Simulation summary

As$_2$Se$_3$ in C2/m, monoclinic by rVV10 -> lowest optical phonon at the zone centre (negative if imaginary) 45.38 cm⁻¹
1T-NbSe$_2$, pressure: 8 GPa by BEEF-vdW -> lowest optical phonon at the zone centre (negative if imaginary) 156.2 cm⁻¹